First-principles data

compound	space group	case	method	result
Y2MnPt3Si4	P-4m2	Ni substituting for Mn, 1 in 4	r2SCAN+rVV10	density of states within about 0.4 eV of the Fermi level 0.379 states/eV per atom; spin polarisation near the Fermi level 4.22 %; net spin moment of the cell 10.68 μB; largest spin moment on one atom 3.494 μB
Ba7In3O2	P2/m	-	r2SCAN	lattice constant a 5.409 Å; lattice constant b 5.585 Å; lattice constant c 13.58 Å
Ta₅Mo(100)	C2/m	14.7 Å thick film	r2SCAN	surface energy 2.74 J/m2
TiTaNbMo6	Fmm2	Hf substituting for Nb, 1 in 4	r2SCAN	density of states within about 0.4 eV of the Fermi level 0.709 states/eV per atom